DFT results

compound & case & theory & remark & result \\
\hline
HF-induced Si–O bond scission in Si(CH$_3$)$_2$(OH)–OSiH$_3$ (low-k OSG cluster model) in water & 3 additional explicit water molecules, 1 M etchant, associative mechanism & ωB97M-V/C-PCM//B3LYP-D4 & this method missed its lab check & Gibbs free energy barrier at 25 °C (largest rise from the reactants or any preceding minimum) 95.1 kJ mol⁻¹; log10 k (Eyring, per bond, k in s⁻¹, 25 °C, 1 M etchant) -3.9 \\
gas-phase reaction PdCl2(tmeda) → PdCl(tmeda) + Cl & tmeda: tetramethylethylenediamine & a collision-limit estimate on ωB97M(2)//PBE0-D3(BJ) & not checked against measurements & upper-limit estimate of log10(k$_∞$ / s⁻¹) at T = 200 °C -19.1; upper-limit estimate of log10(k$_∞$ / s⁻¹) at T = 300 °C -12.6; upper-limit estimate of log10(k$_∞$ / s⁻¹) at T = 400 °C -8.1 \\